Formula	Space group	Case	Functional	Remark	Result
La2Ir(10-10) slab	P-3m1, No. 164	14.6-Å-thick slab	r2SCAN+SOC	-	mean density of states in a window of roughly ±0.2 eV centred on E_F 0.950 states/eV per atom
Sc2SbTe	P4/mmm	(110) surface, 14.5 Å film	BEEF-vdW	-	mean density of states in a window of roughly ±0.2 eV centred on E_F 0.569 states/eV per atom
SrCaPdGa	Amm2, No. 38	-	LDA	-	mean density of states in a window of roughly ±0.2 eV centred on E_F 0.638 states/eV per atom; mean Fermi velocity ⟨v_F⟩ 4.332 10⁵ m/s
Pt2Ni8Ga(110) slab	C2/m, No. 12	6.9-Å-thick slab	HSE06	-	mean density of states in a window of roughly ±0.2 eV centred on E_F 0.255 states/eV per atom; spin polarization P close to the Fermi level -7.06 %; maximum atom-resolved spin moment 1.034 Bohr magnetons
Cu2SiS3	-	(010) thin film, thickness: approx. 11 Å, indexing: ordered cell, substitution: Te for outermost S	rev-vdW-DF2	-	mean density of states in a window of roughly ±0.2 eV centred on E_F 0.165 states/eV per atom
CaNiAgGe	P4/nmm	(101) surface, 11.0 Å film	optB86b-vdW	-	mean density of states in a window of roughly ±0.2 eV centred on E_F 0.462 states/eV per atom
SrCaPtAu(110) slab	F-43m, No. 216	10.2-Å-thick slab	LDA	doubtful	mean density of states in a window of roughly ±0.2 eV centred on E_F 0.464 states/eV per atom
Ba4PtAg2(110) slab	C2/m, No. 12	9.0-Å-thick slab	HSE12s	-	mean density of states in a window of roughly ±0.2 eV centred on E_F 0.670 states/eV per atom
Hf3NbCN2	I4mm	-	HSE06	-	mean density of states in a window of roughly ±0.2 eV centred on E_F 0.296 states/eV per atom
MnAl4	I4/m	(110) surface, 13.2 Å film	PBEsol	-	mean density of states in a window of roughly ±0.2 eV centred on E_F 0.503 states/eV per atom; spin polarization P close to the Fermi level -2.49 %; maximum atom-resolved spin moment 1.989 Bohr magnetons
Ca6O5F	C2/m	(010) surface, 5.1 Å film	HISS	-	mean density of states in a window of roughly ±0.2 eV centred on E_F 0.275 states/eV per atom
FeCo5Zn2	I4/mmm	-	PBEsol	-	mean density of states in a window of roughly ±0.2 eV centred on E_F 0.799 states/eV per atom; spin polarization P close to the Fermi level -52.65 %; modulus of rigidity (Hill average) 70.07 GPa; Young's modulus (Voigt–Reuss–Hill average) 187.7 GPa; single-crystal elastic constant C11 345.3 GPa; single-crystal elastic constant C12 62.67 GPa